DFT-r2SCAN run on Mg located at the Σ5 (001) twist grain boundary of bcc Mo, substitutional at the most open Mo site, one solute per 0.99 nm² (remark: this method missed its lab check) finished: segregation energy relative to a substitutional site in bulk Mo (negative = favorable segregation) = -0.33 eV